Simulation summary

## diffusion of the pair of substitutional Ag and a vacancy on Al sites in bulk L12 Al3Sc
r2SCAN results
remark: not checked against measurements
migration barrier E_m: 1.11 eV